rev-vdW-DF2 gives a parallel bilayer of InSe sliding from AbbA BccB to AbbA CaaC stacking (under a vertical pressure of 1 GPa, sites lettered from the bottom, anions in capitals) (remark: not checked against measurements; sensitive to the choice of valence shells) an activation energy for interlayer sliding of 31.94 meV per unit cell, a barrier height per unit area along the sliding path of 2.265 meV/Å^2 and a maximum interlayer shear stress of 489 MPa. r²SCAN+rVV10 gives an antiparallel bilayer of Bi2Se3 on InSe sliding from AbbA BaCbA to AbbA CbAcB stacking (atomic planes listed from the bottom, A/B/C for anions, layers strained to share one in-plane unit cell) (remark: not checked against measurements) a sliding barrier (out of AbbA CbAcB stacking) of 23.49 meV per unit cell, a sliding barrier per area (out of AbbA CbAcB stacking) of 1.636 meV/Å², a sliding barrier (out of AbbA BaCbA stacking) of 17.27 meV per unit cell and a peak interlayer shear stress (out of AbbA CbAcB stacking) of 356 MPa. DFT (LDA) gives an α-In2Se3/α-In2Se3 bilayer (top layer fourfold side down, bottom layer fourfold side up) undergoing interlayer translation from AcBbA BcCaB to AcBbA CaAbC (under 1 GPa of vertical compressive stress, atomic planes lettered upward, capitals mark anions) (remark: not checked against measurements; a layer's own planes slip at some shifts, so it may keep its form only by symmetry; a change to the β form may be easier than sliding) an activation energy for interlayer sliding of 34.18 meV per unit cell and a barrier height per unit area along the sliding path of 2.489 meV/Å^2. r²SCAN+rVV10 predicts that a parallel bilayer of WS2 on MoS2 sliding from AbA BcB to AbA CaC stacking (atomic planes listed from the bottom, A/B/C for anions, layers strained to share one in-plane unit cell) (remark: not checked against measurements) has an interlayer slip barrier from AbA CaC stacking of 14.59 meV per unit cell, an E_barrier/area for interlayer sliding from AbA CaC of 1.674 meV/Å^2, a sliding barrier (out of AbA BcB stacking) of 13.68 meV per unit cell and a maximum shear stress along the interlayer sliding path out of AbA CaC of 458 MPa. optB86b-vdW gives a parallel H-MoTe2 bilayer switching from AbA BcB to AbA CaC stacking by interlayer sliding (under 4 GPa of vertical compressive stress, atomic planes lettered upward, capitals mark anions) (remark: not checked against measurements; sensitive to the choice of valence shells) an activation energy for interlayer sliding of 59.71 meV per unit cell, a barrier height per unit area along the sliding path of 5.570 meV/Å^2 and a maximum interlayer shear stress of 1377 MPa. r²SCAN+rVV10 predicts that a bilayer of α-In2Se3-type Ga2Se3 (fourfold side down) sliding from AbBcA BcCaB to AbBcA CaAbC stacking (stacking listed bottom to top, anions in uppercase) (remark: not checked against measurements; rough, as the fitted sliding curve is poor; a change to the β form may be easier than sliding) has a sliding barrier (out of AbBcA BcCaB stacking) of 17.50 meV per unit cell, a sliding barrier per area (out of AbBcA BcCaB stacking) of 1.417 meV/Å² and a sliding barrier (out of AbBcA CaAbC stacking) of 14.00 meV per unit cell. r²SCAN+rVV10 gives a parallel-stacked heterobilayer of SnS2 on GaS sliding from the AbbA BcA to the AbbA CaB configuration (atomic planes listed from the bottom, A/B/C for anions, layers strained to share one in-plane unit cell) (remark: not checked against measurements) a sliding barrier (out of AbbA BcA stacking) of 15.30 meV per unit cell, a sliding barrier per area (out of AbbA BcA stacking) of 1.354 meV/Å² and a sliding barrier (out of AbbA CaB stacking) of 11.90 meV per unit cell. rev-vdW-DF2 predicts that parallel bilayer MoSe2 on the sliding pathway with initial state AbA BcB and final state AbA CaC (under 8 GPa of vertical compressive stress, atomic planes lettered upward, capitals mark anions) (remark: not checked against measurements; sensitive to the choice of valence shells) has an activation energy for interlayer sliding of 67.49 meV per unit cell, a barrier height per unit area along the sliding path of 7.183 meV/Å^2 and a maximum interlayer shear stress of 1887 MPa. r²SCAN+rVV10 gives an antiparallel bilayer of GaSe-type AlTe on InSe sliding from AbbA BaaB to AbbA CbbC stacking (atomic planes listed from the bottom, A/B/C for anions, layers strained to share one in-plane unit cell) (remark: not checked against measurements) a sliding barrier (out of AbbA BaaB stacking) of 17.39 meV per unit cell, a sliding barrier per area (out of AbbA BaaB stacking) of 1.229 meV/Å², a sliding barrier (out of AbbA CbbC stacking) of 16.38 meV per unit cell and a peak interlayer shear stress (out of AbbA BaaB stacking) of 253 MPa. r²SCAN+rVV10 gives an anti-aligned HfS2-on-ZrS2 bilayer under in-plane interlayer translation from the AbC AcB to the AbC BaC registry (atomic planes listed from the bottom, A/B/C for anions, layers strained to share one in-plane unit cell) (remark: not checked against measurements) a sliding barrier (out of AbC AcB stacking) of 12.80 meV per unit cell, a sliding barrier per area (out of AbC AcB stacking) of 1.109 meV/Å², a sliding barrier (out of AbC BaC stacking) of 10.89 meV per unit cell and a peak interlayer shear stress (out of AbC AcB stacking) of 258 MPa. r²SCAN+rVV10 gives a bilayer of α-In2Se3-type In2S3 (fourfold side down) sliding from AbBcA BaAcB to AbBcA CbBaC stacking (stacking listed bottom to top, anions in uppercase) (remark: not checked against measurements; rough, as the gap is nearly or fully closed; a layer's own planes slip at some shifts, so it may keep its form only by symmetry; a change to the β form may be easier than sliding) a sliding barrier (out of AbBcA BaAcB stacking) of 21.12 meV per unit cell, a sliding barrier per area (out of AbBcA BaAcB stacking) of 1.630 meV/Å² and a sliding barrier (out of AbBcA CbBaC stacking) of 20.33 meV per unit cell. r²SCAN+rVV10 predicts that a bilayer of α-In2Se3-type Ga2S3 (fourfold side up) on α-In2Se3-type Ga2S3 (fourfold side down) sliding from AbBcA BaCcB to AbBcA CbAaC stacking (sites lettered from the bottom, anions in capitals) (remark: not checked against measurements; a change to the β form may be easier than sliding) has an activation energy for interlayer sliding of 15.05 meV per unit cell and a barrier height per unit area along the sliding path of 1.347 meV/Å^2. r²SCAN+rVV10 predicts that a parallel PtSe2 (top)/HfS2 (bottom) bilayer along the AbC AbC → AbC BcA sliding path (atomic planes listed from the bottom, A/B/C for anions, layers strained to share one in-plane unit cell) (remark: not checked against measurements) has a sliding barrier (out of AbC AbC stacking) of 20.84 meV per unit cell, a sliding barrier per area (out of AbC AbC stacking) of 1.799 meV/Å², a sliding barrier (out of AbC BcA stacking) of 10.01 meV per unit cell and a peak interlayer shear stress (out of AbC AbC stacking) of 406 MPa. rev-vdW-DF2 gives parallel bilayer WSe2 on the sliding pathway with initial state AbA BcB and final state AbA CaC (under 8 GPa of vertical compressive stress, atomic planes lettered upward, capitals mark anions) (remark: not checked against measurements; sensitive to the choice of valence shells) an activation energy for interlayer sliding of 65.62 meV per unit cell, a barrier height per unit area along the sliding path of 6.962 meV/Å^2 and a maximum interlayer shear stress of 1829 MPa. optB86b-vdW predicts that parallel bilayer MoS2 on the sliding pathway with initial state AbA BcB and final state AbA CaC (under 0.5 GPa of vertical compressive stress, atomic planes lettered upward, capitals mark anions) (remark: not checked against measurements; sensitive to the choice of valence shells) has an activation energy for interlayer sliding of 18.50 meV per unit cell, a barrier height per unit area along the sliding path of 2.138 meV/Å^2 and a maximum interlayer shear stress of 593 MPa. optB86b-vdW predicts that an antiparallel-stacked PtS2 bilayer (interlayer sliding, AbC AcB → AbC BaC) (under 2 GPa of vertical compressive stress, atomic planes lettered upward, capitals mark anions) (remark: not checked against measurements; sensitive to the choice of valence shells) has an activation energy for interlayer sliding of 42.18 meV per unit cell, a barrier height per unit area along the sliding path of 3.878 meV/Å^2 and a maximum interlayer shear stress of 952 MPa.